1. AsH3 on Ta-ended bare θ-TaN(0001), coverage 1.12 per nm², reacted: split into AsH (on Ta) and 2 × H (on Ta), 2 As-H bonds opened: rev-vdW-DF2 (remark: the same calculation in r2SCAN+rVV10 missed its lab check; the surface is metastable, as it has a lower form) reactive adsorption energy from the gas (negative if exothermic) -5.36 eV
2. gas-phase dissociative electron attachment e⁻ + SnMe2(NMe2) → SnMe(NMe2) + CH3⁻: PBE0-D3(BJ)//ωB97X-D3(BJ) (remark: not checked against measurements) thermochemical threshold energy at 0 K 1.33 eV
3. wurtzite-type AlN with boron substituted on 4.17% of the cation sites, zero external stress, random alloy modelled by one Al46B2N48 SQS: r²SCAN (remark: not checked against measurements) lattice constant a 3.086 Å, lattice constant c 4.946 Å
4. the reaction SiH2N(CH3)2* → N(CH3)2* + SiH2* on Si-terminated PtSi(011) (axes b < a < c): RPBE//rev-vdW-DF2 activation barrier from the adsorbed reactant 0.54 eV
5. gaseous W(O)H2⁻, doublet, anion of: dihydridooxotungsten: PBE0-D3(BJ)//ωB97X-D3(BJ) (remark: a ground state's spin is unsure) electronic energy of the quartet relative to the doublet 0.00 eV
6. hexagonal close-packed Ti, ruthenium-vacancy complex (Ru_Ti–V_Ti), lowest-energy state along the hop path: RPBE (remark: a rival form or path lies close; the same calculation in PBEsol missed its lab check) lowest principal value of the elastic dipole (positive if it expands the crystal) -15.7 eV, middle principal value of the elastic dipole (positive if it expands the crystal) -11.0 eV, highest principal value of the elastic dipole (positive if it expands the crystal) 1.4 eV
7. C2H4 adspecies on the Si termination of C54 TiSi2(111): optB88-vdW//rev-vdW-DF2 (remark: the same calculation in rev-vdW-DF2 missed its lab check) adsorption energy (negative if bound) -0.77 eV, formation energy (against CH4(g) and H2(g)) 1.54 eV
8. formation of the [MoO2(C6H6O7)(OH)]⁻ anion by H⁺ release from aqueous [MoO2(C6H7O7)(OH)], ligand, in any protonation state: citrate: ωB97M-V/C-PCM//B3LYP-D4 with no outer waters and a literature proton hydration energy (remark: the same calculation in ωB97M-V/SMD missed its lab check) pKa at 25 °C -5.2